r2SCAN gives a neutral Al vacancy (site 1 of 3) in Ca2Pt3CuAl4 (P-4m2) (30-atom cell) an electronic density of states near the Fermi level (within about 0.4 eV) of 0.441 states/eV per atom.
r2SCAN+rVV10 predicts that the neutral tin vacancy (site 1 of 4) in ZrMn6GaSn5 (P-6m2, No. 187) (39 atoms per supercell) has an electronic density of states near the Fermi level (within about 0.4 eV) of 0.622 states/eV per atom, a DOS spin polarization near E_F of -36.22 % and a largest single-site spin moment (m_max) of 3.826 μB.
PBEsol predicts that a titanium atom occupying a tantalum lattice site (site 1 of 2) in Ta4Nb3C7 (R-3m, No. 166) (8.33% Ti-doped) has an electronic density of states near the Fermi level (within about 0.4 eV) of 0.329 states/eV per atom.
r2SCAN gives La3RhAg2In3 (P31m, No. 157) an electronic density of states near the Fermi level (within about 0.4 eV) of 0.836 states/eV per atom.
r2SCAN+D3(BJ)-ATM+SOC gives neutral palladium on the magnesium site in MgZrPd2 (P4/mmm, No. 123) (32 atoms per supercell) an electronic density of states near the Fermi level (within about 0.4 eV) of 0.645 states/eV per atom.
WC gives barium disilicide (P6/mmm, No. 191) an electronic density of states near the Fermi level (within about 0.4 eV) of 0.544 states/eV per atom.
HSE06 gives a strontium atom occupying a calcium lattice site (next to 4 Ca and 12 Pt) in Ca3LaPt8 (Cm, No. 8) (1/9 substitution) an electronic density of states near the Fermi level (within about 0.4 eV) of 0.506 states/eV per atom.
r2SCAN predicts that Hf2Ni2BiSb (C2/m) (remark: doubtful: the average over energy may be far from the value at the Fermi level itself, and can even change the other way) has an electronic density of states near the Fermi level (within about 0.4 eV) of 0.540 states/eV per atom.
HSE06 gives Sn substituting for Ga (site 2 of 3) in Ca2Pd3AuGa4 (C222) (1 in 12) (remark: doubtful: the cells may differ in a second way, such as a distortion that only some of them made, so their differences needn't come from the stated change) an electronic density of states near the Fermi level (within about 0.4 eV) of 0.414 states/eV per atom.
mBEEF predicts that Nb2CoSi2 (Immm, No. 71) has an electronic density of states near the Fermi level (within about 0.4 eV) of 0.577 states/eV per atom.
HSE12s gives WMo8 (I4/mmm, No. 139) an electronic density of states near the Fermi level (within about 0.4 eV) of 0.472 states/eV per atom.
HSE06 gives La4Pt2Pd6Al7Ni (C2, No. 5) (dopants close together) an electronic density of states near the Fermi level (within about 0.4 eV) of 0.556 states/eV per atom.